Computed values

product-side complex in the gas-phase protolytic ligand exchange MoCl$_{4}$F + HF → MoCl$_{3}$F$_{2}$ + HCl, total electron spin 1/2; ωB97X-D3(BJ); H-Cl distance (bond that the reaction forms) 1.29 Å; H-Cl Mayer bond order (bond that the reaction forms) 0.93
beta-Ga2O3 [C2/m], Ca on Ga's site next to Li on Ga's site, charge -2, spin 1/2, on the Ga site with 4 O at a mean 1.84 Å and the Ga site with 6 O at a mean 2.00 Å, about C1 symmetry, nucleus: O with 3 Ga at 1.84 to 1.96 Å, 2.76 Å from the atom with the most spin; DD-PBE0 on HSE06 geometries; isotropic ¹⁷O hyperfine coupling a -4.03 MHz; axial ¹⁷O hyperfine coupling b (A∥ = a + 2b) -3.34 MHz; quadrupole coupling eQVzz/h of ¹⁷O 7.00 MHz; net spin on the atom (in its Voronoi cell) 0.016 electrons
H-terminated AlN(0001), reaction AlCH3(g) + H* → AlH(CH3)* (insertion in a surface bond) at a surface Al atom, H on 3 of every 4 surface atoms, 1.00 nm² slab cell; rev-vdW-DF2//r2SCAN+rVV10 (remark: not checked against measurements); activation barrier (from the adsorbed state) 1.37 eV; transition-state energy (relative to the separated reactants) -1.58 eV; reverse barrier 1.03 eV
Ruddlesden-Popper Sr5Sn4O13, stress-free, space group Cmc21, the ideal Ruddlesden-Popper cell's axes a ≤ b, single domain at 0 K and fixed strain; r2SCAN+rVV10 with PBEsol's Born charges and ε∞ (remark: not checked against measurements); permittivity between fields of ±1 MV/cm (along b) 16.8; polarization induced by 1 MV/cm (along b, in the stiffer sense) 1.39 μC/cm²; energy density stored at 1 MV/cm (along b, in the stiffer sense) 0.69 J/cm³; polarization induced by 1 MV/cm (along b, in the softer sense) 1.40 μC/cm²; energy density stored at 1 MV/cm (along b, in the softer sense) 0.70 J/cm³
ferroelectric orthorhombic hafnium dioxide, W$_\text{Hf}$, total magnetic moment 1 μB for q = -5 and 0 μB for q = -6; DFT (r2SCAN) (remark: one charge is never the lowest (negative U); the same atoms are lower as another defect; an unsure charge correction; one charge would lose its carrier to a band; such barriers missed their lab check, and real ones can be far lower); classical capture barrier from the configuration-coordinate curves (electron capture at charge -5) 0.42 eV; Marcus capture barrier (electron capture at charge -5) 0.28 eV
Mo [Im-3m], Al-Ti pair (Al on Mo's site and Ti on Mo's site), 108-site supercell, 2.77 Å apart, on lattice sites 2.73 Å apart, sharing no host neighbours; RPBE on rescaled r2SCAN geometries (remark: the same calculation in r2SCAN missed its lab check on indium's pairs in Cu and Ag); binding energy (positive if they attract) -0.210 eV
interstitial H near the interface of SiO2 on the polar faces of 4H-SiC (model 3), 1.4 Å into the amorphous SiO2 from interface 1, the Si face, (0001), of 4H-SiC against SiO2, bonded to 1 C at charge +1, bonded to 1 C at charge -1; HISS (remark: one site in one model; its rebonding leaves an atom further out short of a bond; the same calculation in HSE06 missed its lab check); transition level above valence band of 4H-SiC (+1/0) 2.02 eV; transition level above valence band of 4H-SiC (0/-1) 3.22 eV
β-Si3N4(10-10) with 4.5 NH2 and 4.5 NH per nm², band of the wag of NH2 bonded to Si (mixed with the motion of the slab's own bonds; 6 modes per cell) at the reacting site before the step N-H* + HfCl4 → N-HfCl3* + HCl, 1.3 nm² cell; r2SCAN+rVV10 (remark: less sure, as it couples to atoms that were held); share of the named motion in the band 70 %
zincblende gallium(III) arsenide, vanadium at the Ga position, ground-state configuration in each charge state; hybrid DFT (HSE06) (remark: a charge isn't stable at this strain); transition level above the valence band top at a hydrostatic volume change of +1.5% (0/-1) 1.185 eV; transition level above the valence band top at +2% biaxial strain in the (001) plane in the most favourable orientation (0/-1) 0.993 eV
h-BN [P63/mmc], N on B's site, net spin 0 μB at charge +2 and 1 μB at charge +1; DFT (r2SCAN) (remark: one charge would lose its carrier to a band; this method missed its lab check); transition level above valence band (+2/+1) -0.10 eV; transition level below conduction band (+2/+1) 4.89 eV
Rh adatom on Zr(0001); transition-state theory on PBEsol (remark: the same calculation in r2SCAN+rVV10 missed its lab check on barriers; the adatom is metastable, as it's lower once it enters or rearranges the surface); rate per path of hopping in the easiest direction (25 °C) 210000 s⁻¹; rate per path of hopping in the easiest direction (100 °C) 5.7e+06 s⁻¹; rate per path of hopping in the easiest direction (250 °C) 2.5e+08 s⁻¹; rate per path of hopping in the easiest direction (400 °C) 2e+09 s⁻¹
AlBr$_{3}$* dissociation to AlBr$_{2}$* + Br* on the (110) face of Al-terminated D0₂₃ (ZrAl3-type) ZrAl$_{3}$; RPBE//rev-vdW-DF2; activation barrier from the adsorbed reactant 0.01 eV; energy of the transition state relative to the gas-phase reactant -1.44 eV
hydrogen-transfer step NH$_{3}$* + Me-amd* → NH$_{2}$* + HMe-amd* over Co(0001), HMe-amd: N,N'-dimethylacetamidine, Me-amd: N,N'-dimethylacetamidinate; rev-vdW-DF2 (remark: this method missed its lab check); activation barrier from the separately adsorbed reactants 0.87 eV
SiH$_{2}$I$_{2}$* → SiH$_{2}$I* + I* over Si-terminated tetragonal MoSi$_{2}$(112) in the presence of 1.8 C$_{6}$H$_{6}$ per nm², surface cell area 1.65 nm²; r2SCAN+rVV10//rev-vdW-DF2 (remark: the same calculation in rev-vdW-DF2 missed its lab check on clean surfaces' barriers); activation barrier from the adsorbed reactant 0.42 eV; energy of the transition state relative to the gas-phase reactant -0.27 eV
atomic F adsorbed on Si-terminated C54-TiSi2(111) precovered with 13.2 F per nm², surface cell area 1.36 nm²; optB88-vdW//rev-vdW-DF2 (remark: the same calculation in rev-vdW-DF2 missed its lab check on clean surfaces; the surface itself rearranges; the layer rearranges into a lower form than its reference; the layer has a lower arrangement that the search missed; the search may have missed a lower arrangement of the layer; may include a further rebuilding of the surface; the layer is metastable); adsorption energy (negative if bound) -5.90 eV
In-Zn-O in the amorphous phase (In:Zn at. ratio 1:1), Zn atom (neighbours O at 1.93, 1.96 and 2.11 Å; H at 1.70 Å; nearest metal Zn at 2.62 Å; 1.7 Å from the defect) at interstitial H (charge -1; as H on metal; nearest metals Zn at 1.7 Å, Zn at 1.7 Å, Zn at 2.1 Å, In at 3.4 Å and Zn at 3.5 Å); r2SCAN ΔSCF (remark: not checked against measurements; a learned potential made the glass; usually not the lowest form at this charge; includes a lasting rearrangement of the glass; without the cell's charged background, about 0.2 eV higher per unit of positive charge); core-level Zn 2p binding-energy shift (relative to its element's mean in the defect-free film) 0.43 eV